crystal & system & method & remark & ΣE(isolated products) − ΣE(isolated reactants) [eV] & reaction energy from separated reactants to adsorbed products [eV] & energy required to desorb the volatile reaction product [eV] \\
\hline
amorphous SiO2 with a surface F coverage of 4.1 nm⁻² & etch step (*O)2SiF2 + HF(g) + NH3(g) → (*O)SiF3 + *OH + NH3(g) (HF breaking the Si-O back bond, with NH3 as the proton's relay), at the Si that starts bonded to F at 1.56, F at 1.58, O at 1.60 and O at 1.61 Å, whose 1.61 Å bond breaks, 1.45 nm² cell & RPBE//r2SCAN+rVV10 & not checked against measurements; one patch of a glass that a learned potential made; one site of one small amorphous model; the surface is metastable, as it has a lower form & -0.11 & -0.50 & 0.39 \\